* (100)-oriented TiMoSi2 surface (Pmn21), thickness t = 7.9 Å: DFT (PBEsol) electronic density of states near the Fermi level (within about 0.2 eV) 0.724 states/eV per atom
* RuC2 (Pmmn): r2SCAN+rVV10 electronic density of states near the Fermi level (within about 0.2 eV) 0.613 states/eV per atom
* Ir4Pd (C2/m), (100) surface, 7.9 Å film: DFT (PBE) electronic density of states near the Fermi level (within about 0.2 eV) 1.323 states/eV per atom
* (010)-oriented W3GeSi5 surface (Imm2), thickness t = 19.5 Å: DFT (PBEsol) electronic density of states near the Fermi level (within about 0.2 eV) 0.364 states/eV per atom
* hcp Cu (P63/mmc), (11-20) surface, 7.7 Å film: DFT-LDA electronic density of states near the Fermi level (within about 0.2 eV) 0.393 states/eV per atom
* B2 MgLa (Pm-3m), (110) surface, 14.0 Å film: r2SCAN meta-GGA electronic density of states near the Fermi level (within about 0.2 eV) 1.014 states/eV per atom
* (100)-oriented ZrTi2N3 surface (C2/m), thickness t = 19.6 Å: r2SCAN meta-GGA electronic density of states near the Fermi level (within about 0.2 eV) 0.373 states/eV per atom
* (100)-oriented Ti2Mo5 surface (C2/m), thickness t = 9.8 Å: DFT-LDA electronic density of states near the Fermi level (within about 0.2 eV) 0.936 states/eV per atom
* Pd, (10-10) film, about 9 Å thick, with Rh for the outermost Pd: r2SCAN meta-GGA (remark: doubtful) electronic density of states near the Fermi level (within about 0.2 eV) 1.948 states/eV per atom
* (110)-oriented WAlAs surface (I4mm), thickness t = 11.6 Å: rSCAN electronic density of states near the Fermi level (within about 0.2 eV) 0.495 states/eV per atom
* rutile VO2 (P42/mnm), (001) surface, 7.1 Å film: DFT (PBE) electronic density of states near the Fermi level (within about 0.2 eV) 0.452 states/eV per atom, electron spin polarization in an energy window around E_F 95.26 %, maximum local spin moment 0.989 μ_B
* (10-10)-oriented ZrN surface (P63/mmc), thickness t = 5.5 Å: DFT (PBE) electronic density of states near the Fermi level (within about 0.2 eV) 0.427 states/eV per atom
* (100)-oriented PtNiSiGe surface (P21), thickness t = 10.8 Å: r2SCAN meta-GGA electronic density of states near the Fermi level (within about 0.2 eV) 0.370 states/eV per atom
* NbMoAs2 (Imm2), (100) surface, 6.7 Å film: r2SCAN meta-GGA electronic density of states near the Fermi level (within about 0.2 eV) 0.815 states/eV per atom
* SnGe4Si (P3m1): DFT (PBE) (remark: doubtful) electronic density of states near the Fermi level (within about 0.2 eV) 0.055 states/eV per atom
* (11-20)-oriented CoAg surface (R-3m), thickness t = 8.1 Å: DFT (PBE) electronic density of states near the Fermi level (within about 0.2 eV) 1.114 states/eV per atom, electron spin polarization in an energy window around E_F -68.03 %, maximum local spin moment 1.851 μ_B
* (001)-oriented PdNiGe surface (P4/nmm), thickness t = 18.6 Å: r2SCAN meta-GGA electronic density of states near the Fermi level (within about 0.2 eV) 0.170 states/eV per atom
* body-centered cubic Ta: r2SCAN meta-GGA electronic density of states near the Fermi level (within about 0.2 eV) 1.232 states/eV per atom, avg. Fermi velocity v_F 6.312 10⁵ m/s
* D019 YAl3 (P63/mmc), (0001) surface, 6.8 Å film: r2SCAN meta-GGA electronic density of states near the Fermi level (within about 0.2 eV) 0.409 states/eV per atom
* (110)-oriented InLiO surface (P4/mmm), thickness t = 8.6 Å: DFT (PBE) electronic density of states near the Fermi level (within about 0.2 eV) 0.163 states/eV per atom
* (010)-oriented ordered NbW0.5Mo1.5 surface (Cmm2), thickness t = 9.0 Å: DFT (PBE) electronic density of states near the Fermi level (within about 0.2 eV) 0.794 states/eV per atom
* IrCuAl2 (P4/mmm): WC electronic density of states near the Fermi level (within about 0.2 eV) 0.267 states/eV per atom, avg. Fermi velocity v_F 7.210 10⁵ m/s
* MnCoAl2, (110) film, ~8 Å thick: r2SCAN meta-GGA electronic density of states near the Fermi level (within about 0.2 eV) 0.453 states/eV per atom, electron spin polarization in an energy window around E_F -38.94 %, maximum local spin moment 3.407 μ_B
* SnPtS2Se2 (C2/m): vdW-DF2 electronic density of states near the Fermi level (within about 0.2 eV) 0.046 states/eV per atom
* CdGeI6 (P312): PBE+D3(BJ) (remark: doubtful) electronic density of states near the Fermi level (within about 0.2 eV) 0.469 states/eV per atom
* CoPt, (001) film, thickness ≈ 9 Å, indexed as {10-10} in the underlying hexagonal cell, Rh substituted for the outermost Pt: DFT (PBEsol) electronic density of states near the Fermi level (within about 0.2 eV) 1.139 states/eV per atom, electron spin polarization in an energy window around E_F -46.55 %, maximum local spin moment 2.021 μ_B
* (110)-oriented rock-salt TiN surface (Fm-3m), thickness t = 6.0 Å: rev-vdW-DF2 electronic density of states near the Fermi level (within about 0.2 eV) 0.543 states/eV per atom
* RhNiAl2 (P4/mmm), (110) surface, 8.3 Å film: DFT (PBEsol) electronic density of states near the Fermi level (within about 0.2 eV) 0.393 states/eV per atom
* PdTe2 (P-3m1): DFT (PBEsol) electronic density of states near the Fermi level (within about 0.2 eV) 0.490 states/eV per atom
* face-centered cubic Au: DFT (PBE) electronic density of states near the Fermi level (within about 0.2 eV) 0.280 states/eV per atom, avg. Fermi velocity v_F 13.57 10⁵ m/s
* (0001)-oriented D019 Mg0.25Cd0.75 surface, thickness t = 10.0 Å: DFT (PBEsol) (remark: doubtful) electronic density of states near the Fermi level (within about 0.2 eV) 0.373 states/eV per atom
* (11-20)-oriented PtNi2Cu2Al5 surface (P3m1), thickness t = 4.0 Å: DFT-LDA electronic density of states near the Fermi level (within about 0.2 eV) 0.616 states/eV per atom